When the hydrogen interstitial neighboring the hydrogen interstitial (H_i–H_i) in monoclinic hafnia (P2_1/c) (most favourable atomic arrangement for each defect charge) is calculated with r2SCAN (remark: the pair may not be bound; not checked against measurements), the lowest diagonal component of the elastic dipole tensor in its principal axes, for charge state +2 and a Fermi level at the valence band edge (positive if it swells the crystal) is -3.9 eV, the intermediate principal component of the defect elastic dipole in charge state +2, Fermi energy at the valence-band maximum, positive for a defect that expands the host is 1.5 eV and the largest eigenvalue of the defect force-dipole tensor at charge +2, with the Fermi level at the valence band edge (positive when the defect expands the lattice) is 11.5 eV.
We ran DD-r²SCAN on a carbon antisite on the silicon site neighboring an oxygen dopant on a carbon site (CSi–OC) in 4H-silicon carbide (most favourable atomic arrangement for each defect charge) (remark: not checked against measurements) and found that its lowest diagonal component of the elastic dipole tensor in its principal axes, for charge state +2 and a Fermi level at the valence band edge (positive if it swells the crystal) is -26.6 eV, its intermediate principal component of the defect elastic dipole in charge state +2, Fermi energy at the valence-band maximum, positive for a defect that expands the host is -16.1 eV and its largest eigenvalue of the defect force-dipole tensor at charge +2, with the Fermi level at the valence band edge (positive when the defect expands the lattice) is 4.5 eV.
When the gallium interstitial (Ga_i) in wurtzite aluminum nitride (P6_3mc) (at the global minimum of its migration energy profile) is calculated with PBEsol (remark: a rival form or path lies close; not checked against measurements), the lowest diagonal component of the elastic dipole tensor in its principal axes, for charge state +3 and a Fermi level at the valence band edge (positive if it swells the crystal) is 5.1 eV, the intermediate principal component of the defect elastic dipole in charge state +3, Fermi energy at the valence-band maximum, positive for a defect that expands the host is 7.0 eV and the largest eigenvalue of the defect force-dipole tensor at charge +3, with the Fermi level at the valence band edge (positive when the defect expands the lattice) is 29.5 eV.
When the platinum interstitial (Pt_i) in diamond cubic silicon (most favourable atomic arrangement for each defect charge) is calculated with r2SCAN, the minimum principal component of the elastic dipole tensor for q = 0 (positive = expansive) is 7.9 eV, the second-largest principal component of the elastic dipole tensor for charge state 0 (positive if the defect expands the lattice) is 8.8 eV and the elastic dipole tensor, max. principal value (q = 0, > 0 for expansion) is 8.8 eV.